Simulation summary

We ran PBEsol on RbSO4F in P-1 and found that its lattice constant a is 5.479 Å, its lattice constant b is 5.660 Å, its lattice constant c is 7.587 Å, its density is 3.038 g/cm³ and its mean distance to the nearest neighbour is 1.671 Å.
We ran PET-OMat-S (machine-learned potential) on Fe₆ZnGe in P4/mmm and found that its bulk modulus is 138 GPa.
We ran PET-OMat-S (machine-learned potential) on Au4Mn2Li3 in C2/m and found that its formation energy is -0.28 eV/atom.
When K₃NbO₄ in I-42m is calculated with HSE06, the volume is 21.9 Å³/atom.
When La₃CuSnS₇ in P6₃ is calculated with SevenNet-0 (machine-learned potential), the formation energy is -1.55 eV/atom.
When SnGe₃Se₂Te₂ in R3m (uniaxial [1-100] strain of -1.5%) is calculated with r²SCAN+rVV10, the hole mass (harmonic mean over directions) is 0.178 m_e, the energy relative to the unstrained cell is 1.245 meV/atom and the uniaxial stress, positive in tension is -0.979 GPa.
We ran r2SCAN on Sc₂Co₃Fe in P6₃/mmc (remark: doubtful; without LO-TO splitting) and found that its highest zone-center phonon frequency is 302 cm-1.
When LaFeCo in Imma is calculated with r2SCAN, the formation energy is 0.11 eV/atom.
When SOCl₂ in P2₁/c (at 4 GPa) is calculated with HSE06+D3, the volume is 19.4 Å³/atom.
When Rh₃Cu₂Ag₂ in I4/mmm is calculated with r2SCAN, the net magnetic moment is 0.07 μB/atom.
We ran HSE06 on CsMg₂Cu₂As₃ in Pmmm (at 1.5 GPa) and found that its density of states within about 0.2 eV of the Fermi level is 0.287 states/eV per atom.
We ran r²SCAN+D3(BJ) on Ti4ZrS10 in P-3m1 and found that its density is 3.380 g/cm³, its mean distance to the nearest neighbour is 2.448 Å, its lattice constant a is 3.464 Å, its lattice constant c is 28.53 Å and its mean distance from the S site to its 3 nearest neighbours is 2.448 Å.
When C3H9ClSn in P21/m (at 2 GPa) is calculated with HSE06+D3, the longest distance from H to its first shell of neighbours is 1.086 Å and the change in volume is -15.14 %.
When NiLi₂Mn₂O₆ in R3 is calculated with PBEsol, the formation energy is -1.72 eV/atom.
We ran PBEsol on Ba₃Sc₂Cr₂As₂O₅ in I4/mmm (-2% (100) biaxial strain) and found that its net magnetic moment is 0.00 μB/atom.
When BaNb₆O₁₆ in Amm2 is calculated with PBEsol (remark: doubtful), the hole mass (harmonic mean over directions) is 2.471 m_e.